Simulation summary

Zr2Pt2InSb in I-42d, free holes; r2SCAN+SOC (remark: The undoped crystal's own electrons and holes change the coefficient by 10 μV/K or more up to 10¹⁹ per cm³ at 900 K, and the second set's often at heavier doping and lower temperature too. Those values hang on the gap, and on giving electrons and holes the same relaxation time. HSE06 gives these bands a gap of 1.16 eV); Seebeck coefficient at 600 K (doping 1e+18 per cm³) 649 μV/K; Seebeck coefficient at 600 K (doping 1e+19 per cm³) 452 μV/K; Seebeck coefficient at 600 K (doping 1e+20 per cm³) 258 μV/K; Seebeck coefficient at 600 K (doping 1e+21 per cm³) 94 μV/K
ZnIn3AsSe4 in P1; HSE06+SOC; undoped Seebeck coefficient with scattering by density of states (900 K) -870 μV/K
BaCu(TeO3)2 in C2/c, at T = 600 K; r2SCAN; median speed (heat carriers along the worst direction) 1.2 km/s; median lifetime (heat carriers along the worst direction) 4.4 ps
Ce2Ac2O7 in Fd-3m; r2SCAN; energy above hull 0.0 meV/atom; cohesive energy 6.86 eV/atom; density 7.60 g/cm³; formation energy with spin-orbit coupling -3.693 eV/atom
BaPtSn3 in I4mm; r2SCAN; highest phonon frequency 178 cm-1; mean phonon frequency 103 cm-1; Debye temperature of the mean phonon frequency 198 K; widest phonon gap 0 cm-1; zero point energy 19.2 meV/atom; isochoric specific heat at 298 K 0.177 J/(g K)
zinc antimonate in P4_2/mnm; r2SCAN; highest polar longitudinal frequency 790 cm-1
Cu2InO4 in I41/a; r2SCAN (remark: without LO-TO splitting); top optical phonon 671 cm-1
Ca10(PO4)6S in P-3, at T = 300 K; r2SCAN; lattice thermal conductivity 1.3 W/(m K); isotopically pure lattice thermal conductivity 1.3 W/(m K); lattice thermal conductivity in 100 nm grains 1.3 W/(m K); lattice thermal diffusivity 0.60 mm²/s; isochoric heat capacity 2.25 MJ/(m³ K); heat capacity weighted anharmonic linewidth percent of frequency 4.5
BaSr4Te5 in I4/mmm, at 300 K; r2SCAN+rVV10; lattice thermal conductivity (a) 8.1 W/(m K); lattice thermal conductivity (b) 8.1 W/(m K); lattice thermal conductivity (c) 4.7 W/(m K)
Li4As2O7 in P-1, at 300 K; r2SCAN; lattice thermal conductivity 6.6 W/(m K); isotopically pure lattice thermal conductivity 6.6 W/(m K); lattice thermal conductivity in 100 nm grains 4.1 W/(m K); lattice thermal diffusivity 2.6 mm²/s; isochoric heat capacity 2.50 MJ/(m³ K); heat capacity weighted anharmonic linewidth percent of frequency 1.8
AgAlSeS in I212121; r2SCAN; elastic constant (C11) 78.0 GPa; elastic constant (C12) 54.9 GPa; elastic constant (C13) 53.5 GPa; elastic constant (C22) 88.9 GPa; elastic constant (C23) 57.8 GPa; elastic constant (C33) 75.2 GPa
NaCrSeS in R3m; r2SCAN; isochoric specific heat at 298 K 0.495 J/(g K)
InGeTe3 in R-3, n-type conduction; HSE06+SOC; Seebeck coefficient at 300 K (doping 1e+18 per cm³) -420 μV/K; Seebeck coefficient at 300 K (doping 1e+19 per cm³) -263 μV/K; Seebeck coefficient at 300 K (doping 1e+20 per cm³) -133 μV/K; Seebeck coefficient at 300 K (doping 1e+21 per cm³) -33 μV/K
MgBeTe2 in Pmn21, electrons; HSE06+SOC; highest power factor over relaxation time (300 K) 6.0 ×10¹⁰ W/(m K² s); highest power factor over relaxation time (600 K) 20 ×10¹⁰ W/(m K² s); highest power factor over relaxation time (900 K) 39 ×10¹⁰ W/(m K² s)
Li2BaMnV2O8 in P-3; r2SCAN+U and HSE06; static permittivity 10.5
CN in Pnnm, free holes; r2SCAN+SOC; Seebeck coefficient at 900 K (doping 1e+18 per cm³) 590 μV/K; Seebeck coefficient at 900 K (doping 1e+19 per cm³) 393 μV/K; Seebeck coefficient at 900 K (doping 1e+20 per cm³) 203 μV/K; Seebeck coefficient at 900 K (doping 1e+21 per cm³) 68 μV/K
CaLaPS in R3m; r2SCAN+rVV10 and r2SCAN (remark: signs depend on the cell's orientation); piezoelectric stress coefficient (e15) -0.10 C/m²; piezoelectric stress coefficient (e22) 0.08 C/m²; piezoelectric stress coefficient (e31) 0.08 C/m²; piezoelectric stress coefficient (e33) -0.01 C/m²
GeSb2Te4 in R3m, electrons; r2SCAN+SOC (remark: The undoped crystal's own electrons and holes change the coefficient by 10 μV/K or more up to 10¹⁹ per cm³ at 300 K, up to 10²⁰ at 600 K and up to 10²⁰ at 900 K, and the second set's often at heavier doping and lower temperature too. Those values, of which some even have their sign reversed, hang on the overlap, and on giving electrons and holes the same relaxation time. r2SCAN can close a real gap. HSE06 gives these bands no gap); highest power factor over relaxation time (300 K) 18 ×10¹⁰ W/(m K² s); highest power factor over relaxation time (600 K) 35 ×10¹⁰ W/(m K² s); highest power factor over relaxation time (900 K) 45 ×10¹⁰ W/(m K² s)
BaAgScF6 in P-31c, n-type conduction; r2SCAN+SOC; Seebeck coefficient at 900 K (doping 1e+18 per cm³) -579 μV/K; Seebeck coefficient at 900 K (doping 1e+19 per cm³) -382 μV/K; Seebeck coefficient at 900 K (doping 1e+20 per cm³) -193 μV/K; Seebeck coefficient at 900 K (doping 1e+21 per cm³) -58 μV/K
Li2C2N8·2H2O in P-1; r2SCAN+rVV10; vibrational free energy (50 K) 166 meV/atom; vibrational free energy (100 K) 165 meV/atom; vibrational free energy (200 K) 160 meV/atom; vibrational free energy (298 K) 150 meV/atom; vibrational free energy (600 K) 98 meV/atom; vibrational free energy (1000 K) -13 meV/atom
ZnGaON in Pmc2_1; r2SCAN (remark: signs depend on the cell's orientation); piezoelectric stress coefficient (e15) 0.35 C/m²; piezoelectric stress coefficient (e24) 0.28 C/m²; piezoelectric stress coefficient (e31) 0.64 C/m²; piezoelectric stress coefficient (e32) 0.60 C/m²; piezoelectric stress coefficient (e33) -0.64 C/m²
indium(II) selenide in Pnnm, at T = 600 K; r2SCAN+rVV10; lattice thermal conductivity (a) 1.2 W/(m K); lattice thermal conductivity (b) 2.1 W/(m K); lattice thermal conductivity (c) 2.3 W/(m K)
ZrPdSn in F-43m; r2SCAN; rms displacement along one axis at 298 K (Zr) 0.067 Å; rms displacement along one axis at 298 K (Pd) 0.070 Å; rms displacement along one axis at 298 K (Sn) 0.070 Å
Ga7AlAs8 in F-43m; r2SCAN; electron Frohlich coupling 0.066; electron polaron binding 2.4 meV; electron polaron mass 0.064 m_e; hole Frohlich coupling 0.166; hole polaron binding 6.0 meV; hole polaron mass 0.42 m_e